Task: estimate the DFT (r2SCAN) result for SrHgSn [P3m1].
Answer: modulus of elasticity in shear 23.9 GPa and E-modulus 59.3 GPa